Task: estimate the PET-OMAD-S (machine-learned potential) result for Hf2N6NbTi3 in P-6m2.
Answer: lowest zone-center optical phonon frequency (negative if imaginary) 67.43 1/cm